Crystal & Space group & Functional & Remark & Frequency of the lowest Γ-point optical mode (negative values denote imaginary frequencies) [cm^-1] \\
\hline
CoPt$_{3}$ & Cmmm, orthorhombic & PET-OMat-S (machine-learned potential) & - & 56.19 \\
ZrOs$_{2}$Sn & Fm$\bar{3}$m, cubic & PET-OMat-S (machine-learned potential) & - & 158.2 \\
Mn6GaSn & P4/mmm & PBEsol & not the ground state; doubtful & 123.4 \\
TiNi$_{2}$Ga & P4/mmm, tetragonal & BEEF-vdW & - & 140.2 \\
Hg$_{3}$Zn$_{5}$S$_{6}$Se$_{2}$ & P3m1, trigonal & PET-MAD-S 1.6 (machine-learned potential) & - & 14.42 \\
TiNb$_{6}$Au & Amm2, orthorhombic & PET-MAD-S 1.6 (machine-learned potential) & - & 93.71 \\
MnFeNi6 & P4/mmm & MACE-MPA-0 (machine-learned potential) & - & 86.67 \\
CoAg$_{3}$Cu$_{4}$ & P2/m, monoclinic & SevenNet-0 (machine-learned potential) & - & 11.73 \\